Calculated properties

- monoclinic PtHf2P in P21/m: DFT-r2SCAN unscreened plasma energy of free electrons 3.17 eV, least unscreened plasma energy over polarisations 2.10 eV, lowest plasmon 18.58 eV, sunlight absorbed by an opaque piece 49 %, daylight through a 10 nm film 31 %, width of hyperbolic range 0.00 eV
- tetragonal GaV4Ge in P4/mmm: DFT-r2SCAN nearest neighbours (V–V) 2.58 Å, nearest neighbours (V–Ge) 2.64 Å, nearest neighbours (V–Ga) 2.68 Å